Computed values

GaN, manganese–vacancy defect pair (Mn<sub>Ga</sub>–V<sub>Ga</sub>), charge +2, spin 5/2, about Cs symmetry, nucleus: Ga with 4 N at 1.93 to 1.95 Å, 5.17 Å from the atom with the most spin by hybrid DFT (HSE06) (remark: a state with opposed spins is lower; the ground state is unsure; the isotropic part lacks core polarization) → Fermi contact term for ⁶⁹Ga -20.4 MHz, ⁶⁹Ga anisotropic hyperfine parameter b (A∥ = a + 2b) 0.18 MHz
beta-Ga2O3 [C2/m], Ca on Ga's site next to In on Ga's site, charge 0, spin 1/2, on the Ga site with 6 O at a mean 2.00 Å and the Ga site with 6 O at a mean 2.00 Å, about C1 symmetry, nucleus: Ga with 4 O at 1.81 to 1.90 Å, 1.9 Å from the atom with the most spin by hybrid DFT (HSE06) (remark: the isotropic part lacks core polarization) → Fermi contact term for ⁶⁹Ga -74.7 MHz, ⁶⁹Ga anisotropic hyperfine parameter b (A∥ = a + 2b) 1.97 MHz